Calculated properties

formula & theory & remark & result \\
\hline
Bi2Te2S(0001)/sodium tetrafluoroaluminate (010) & r2SCAN+rVV10 with HSE06 band edges & this method missed its lab check & band offset CBM(Bi2Te2S) − CBM(NaAlF4) -4.66 eV \\
lead selenide (110)/rhombohedral copper aluminum oxide (01-12) & r2SCAN+rVV10 with HSE06 band edges & this method missed its lab check & band offset CBM(PbSe) − CBM(CuAlO2) -2.11 eV \\
CaGeN2(101)/thallium iodide (010) & r2SCAN+rVV10 with HSE06 band edges & this method missed its lab check & band offset CBM(CaGeN2) − CBM(TlI) 1.44 eV \\
bismuth disulfide (110)/rhombohedral molybdenum disulfide (0001) & r2SCAN+rVV10 with HSE06 band edges & this method missed its lab check & band offset CBM(BiS2) − CBM(MoS2) 0.19 eV \\
bismuth oxychloride (001)/magnesium ditelluride (110) & r2SCAN+rVV10 with HSE06 band edges & this method missed its lab check & band offset CBM(BiOCl) − CBM(MgTe2) -1.48 eV \\
bismuth orthosilicate (110)/polar orthorhombic zirconia(110) & r2SCAN+rVV10 with HSE06 band edges & this method missed its lab check & band offset CBM(Bi4Si3O12) − CBM(ZrO2) 0.63 eV \\
lead sulfide (110)/lutetium oxide (110) & r2SCAN+rVV10 with HSE06 band edges & this method missed its lab check & band offset CBM(PbS) − CBM(Lu2O3) -3.00 eV \\
tungsten disulfide (0001)/lead selenide (111) & r2SCAN+rVV10 with HSE06 band edges & this method missed its lab check & band offset CBM(WS2) − CBM(PbSe) 0.24 eV \\